Compound, System, Method, Length of the new I-In bond in the product [Å]
InF3 (01-12) surface, "ligand transfer F* + HI → I* + HF, which hands I to a top In atom (originally bonded to 6 F), 1.17 nm² slab cell", r2SCAN+rVV10, 2.89